* triclinic MnAl2S2Se2 (P1, No. 1): TPSS (remark: doubtful: it includes the strain energy of another functional's geometry) heat of formation -0.88 eV/atom
* trigonal TiSiC2 (P3m1, No. 156): PET-OMat-S (machine-learned potential) heat of formation -0.11 eV/atom